{"compound": "AuBi2S3F", "space_group": "P21/m", "method": "r2SCAN", "ΔE_f [eV/atom]": -0.6}
{"compound": "monoclinic PtSeTl", "space_group": "C2/m, No. 12", "method": "PBEsol", "ΔE_f [eV/atom]": -0.3}
{"compound": "monoclinic Ba4ISbTe2", "space_group": "P2, No. 3", "method": "HSE06", "ΔE_f [eV/atom]": -1.8}
{"compound": "monoclinic MnRuSi2", "space_group": "P2_1, No. 4", "method": "MACE-MPA-0 (machine-learned potential)", "ΔE_f [eV/atom]": -0.6}